At the ωB97X-D3(BJ) level, the gas-phase oxidative addition Ru(CH2CHCHCH2)(CO)2 + Si2H6 → Ru(CH2CHCHCH2)(SiH3)2(CO)2 shows a net charge on the Ru atom in reactant 1 by Hirshfeld partitioning of 0.31 e, a length of the reacting Si–Si bond in the second reactant of 2.33 Å, a Mayer bond order of the reacting Si–Si bond in the second reactant of 0.95 and a Hirshfeld charge q(Si) at the reaction centre of the second reactant of 0.2 e.

According to ωB97X-D3(BJ), the gas-phase reaction RuO4 + SiH3NHSiH3 → RuO3(N(SiH3)2)(OH) (second reactant: a molecular model of an imide bridge; surface modeled: silicon nitride) has a net charge on the Ru atom in reactant 1 by Hirshfeld partitioning of 1.07 e, a length of the hydrogen–nitrogen bond that reacts in the second reactant of 1.01 Å and a Mayer bond order (MBO) of the reactive H–N bond in the second reactant of 0.91.

At the ωB97X-V level, the gas-phase oxidative addition Ru(PhEt) + H2O → RuH(PhEt)(OH) (PhEt: ethylbenzene) shows a net charge on the Ru atom in reactant 1 by Hirshfeld partitioning of 0.20 e.

According to ωB97X-V, the gas-phase oxidative addition Ru(PhEt) + H2 → RuH2(PhEt) (PhEt: ethylbenzene) has a net charge on the Ru atom in reactant 1 by Hirshfeld partitioning of 0.20 e.

At the ωB97X-D3(BJ) level, the oxidative addition Ru(CO)₄(g) + SiH₂Cl₂(g) → Ru(SiH₂Cl)Cl(CO)₄(g) shows a net charge on the Ru atom in reactant 1 by Hirshfeld partitioning of 0.13 e, a length of the silicon–chlorine bond that reacts in the second reactant of 2.04 Å, a Mayer bond order (MBO) of the reactive Si–Cl bond in the second reactant of 1.18 and a Hirshfeld atomic charge q(Si) in the second reactant of 0.35 e.

According to ωB97X-D3(BJ), the oxidative addition Ru(CO)₃(g) + NH₃(g) → RuH(NH₂)(CO)₃(g) has a net charge on the Ru atom in reactant 1 by Hirshfeld partitioning of 0.20 e, a length of the nitrogen–hydrogen bond that reacts in the second reactant of 1.01 Å, a Mayer bond order (MBO) of the reactive N–H bond in the second reactant of 1.00 and a Hirshfeld atomic charge q(N) in the second reactant of -0.33 e.

According to ωB97X-D3(BJ), the oxidative addition reaction Ru(dmbd)(CO)₂ + HI → RuH(dmbd)I(CO)₂ in the gas phase (dmbd: 2,3-dimethylbutadiene) has a net charge on the Ru atom in reactant 1 by Hirshfeld partitioning of 0.30 e, a length of the iodine–hydrogen bond that reacts in the second reactant of 1.61 Å, a Mayer bond order (MBO) of the reactive I–H bond in the second reactant of 0.99 and a Hirshfeld atomic charge q(I) in the second reactant of -0.06 e.

At the ωB97X-D3(BJ) level, the gas-phase oxidative addition Ru(CH3)Cp(CO) + NH3 → RuH(CH3)(NH2)Cp(CO) shows a net charge on the Ru atom in reactant 1 by Hirshfeld partitioning of 0.32 e, a length of the nitrogen–hydrogen bond that reacts in the second reactant of 1.01 Å, a Mayer bond order (MBO) of the reactive N–H bond in the second reactant of 1.00 and a Hirshfeld atomic charge q(N) in the second reactant of -0.33 e.